{"formula": "fluorine-terminated m-HfO2(001) with a bridging F density of 7.6 nm⁻²", "case": "surface Hf atom (bonded to 2 F and 3 O, and to 2 F of the adsorbate; 0.8 Å below the adsorbate-free surface's top heavy atom) beside reacted F2 (split into 2 × F (on Hf)), adsorbed at an areal density of 0.95/nm²", "xc": "HSE06 ΔSCF on r²SCAN+rVV10 geometries", "remark": "its lab check passed, but had no case like this; one of several forms of this termination; the surface is metastable, as it has a lower form; other products may be lower; less sure for a transition metal in a compound", "Hf 4f7/2 chemical shift referenced to the substrate's own Hf 4f7/2 line [eV]": 0.82}